compound  space group  case  theory  ionization potential [eV]
GeSi₂(100) surface  P2₁/m, No. 11  H-terminated 11.0 Å slab  r²SCAN  5.0
CrAlSe₃  P2₁/m, No. 11  two-dimensional (2D) nanosheet, layer count 1  HSE06  6.2